Simulation summary

DFT (PBEsol) run on amorphous SiO2 with 4.1 OH per nm², band of the umbrella of CH3 bonded to O (3 modes per cell) at the reacting site before the step O-H* + O-Hf(OMe)3* → (O)2Hf(OMe)2* + MeOH (earlier: Hf(OMe)4 monomer binds at O-H and loses OMe as MeOH), 1.5 nm² cell (remark: not checked against measurements; one small patch, and a learned potential made the glass; rough, from few k-points) finished: integrated IR absorption intensity per cell, summed over both in-plane polarisations = 4.1 km/mol
DFT (PBEsol) run on H-terminated Si(100)-(2×1) (one H per dimer atom), band of the bend of CH bonded to two C and Si (mixed with the C-C stretch of CH bonded to two C; the 2nd highest in wavenumber of 3 such; one mode per cell) at the reacting site after the step Si-H* + CoCp2 → Si-C5H5* + CoH(C5H5), slab model with a cell area of 1.2 nm² (remark: not checked against measurements; the product may have lower forms; rough, from few k-points) finished: integrated IR absorption intensity per cell, summed over both in-plane polarisations = 8.5 km/mol